tetragonal AlZrHf2 (space group P4/mmm), lead on the aluminum site, substituted fraction x = 1/8 / WC (remark: doubtful: it includes the strain energy of another functional's geometry) / energy of substitution 0.62 eV
hexagonal SnIn (space group P-6m2), cadmium on the indium site, substituted fraction x = 1/18 / PET-OMAD-S (machine-learned potential) / energy of substitution 0.11 eV